Computed values

ZrSiO4 in I41/amd, S on O's site | DFT-HSE06 (remark: this charge state isn't settled) | distance from the S atom to its nearest neighbour, O (charge +4) 1.61 Å | displacement of the S atom from the lattice site (charge +4) 1.08 Å | distance from the S atom to its nearest neighbour, O (charge +2) 1.67 Å | displacement of the S atom from the lattice site (charge +2) 0.79 Å | distance from the S atom to its nearest neighbour, Si (charge 0) 2.00 Å | displacement of the S atom from the lattice site (charge 0) 0.33 Å